First-principles data

Within isotropic Eliashberg theory in r²SCAN, tetragonal Zr<sub>2</sub>Zn intermetallic (space group I4/mmm, No. 139) (spin-orbit: if heavy) is found to have a superconducting temperature by isotropic Eliashberg theory of 3.3 K.